First-principles data

We ran HSE06 ΔSCF on r2SCAN+rVV10 geometries on a surface Zr atom (bonded to 6 O and H; 0.9 Å below the adsorbate-free surface's top heavy atom) beside intact adsorbed SiHCl3 on bare monoclinic ZrO2(-111) (coverage 0.75 per nm²) (remark: its lab check passed, but had no case like this; at best metastable, as a reacted form is lower; less sure for a transition metal in a compound) and found that its Zr 3d5/2 CLS relative to the substrate component is -0.30 eV.